formula; symmetry; system; functional; remark; ionization energy [eV]; experimental value
I2S2Zr; C2/m; freestanding sheet, 2 layers; rVV10; -; 6.11; -
Al3As3InSb; Cm; (010) face, 8.3 Å film; HSE; -; 5.61; -
Pt3PdSe8; R-3m; sheet, 2 layers; HSE06+D3(BJ); -; 5.66; -
Cl4K2O2Os; I4/mmm; (101) face, 10.8 Å film; HISS; -; 7.91; -
I4In2Sr; C2/m; (100) face, 18.2 Å film; HSE; -; 6.11; -
Cu2HfSe3; P21/m; freestanding sheet, 2 layers; DFT-LDA; -; 5.02; -
Ag5Br2F3; C2/m; (100) face, 5.1 Å film; r²SCAN; -; 6.25; -
CuInS2; R3m; (11-20) face, 3.9 Å film; r²SCAN+D4; -; 5.60; CuInS2 (I-42d): ionisation energy 5.05 eV
NbO4Ru; I41md; (110) face, 9.6 Å film; HSE; -; 7.22; -
BiCaRh; Pnma; (100) face, 3.6 Å film; HSE; doubtful: this k-mesh is coarse for a metal; 3.70; -
InGaSTe; P-3m1; sheet, 2 layers; rVV10; -; 4.89; -
Mg2RaS3; Immm; (010) face, 10.4 Å film; HLE16; -; 5.85; -
PS3Tl; Immm; (110) face, 5.1 Å film; r²SCAN; -; 5.92; -
ordered In0.6Al0.4Sb; R3m; (11-20) face, 6.8 Å film; WC; -; 4.68; -
BaInO5Ta; -; (110)-oriented film, about 11 Å thick (on the ordered crystal's own axes); r²SCAN; -; 5.63; -
NO2Tl; P3121; (10-10) face, 11.1 Å film; HSE12s; -; 6.28; -
Ca4ClIN2; R-3m; (11-20) face, 7.4 Å film; r²SCAN; -; 3.26; -
Ga2SnTe; I-42d; (110) face, 10.9 Å film; DFT-LDA; -; 4.60; -
BiO8SbY2; Cmmm; (010) face, 10.8 Å film; r²SCAN+rVV10; -; 7.14; -
BeCd4SSe4; R3m; (11-20) face, 4.1 Å film; HSE; -; 6.52; -
B2Ga3NP4; R3m; (11-20) face, 3.4 Å film; r²SCAN; -; 5.89; -
AtFPb; P4/nmm; freestanding sheet, 1 layer; r²SCAN+rVV10; -; 6.17; -
CdCu2SSe3Si; Cm; (010) face, 8.0 Å film; GGA-PBEsol; -; 5.52; -
Sn5SSe4; C2/m; (110) surface, 7.9 Å film; GGA-PBEsol; -; 4.46; -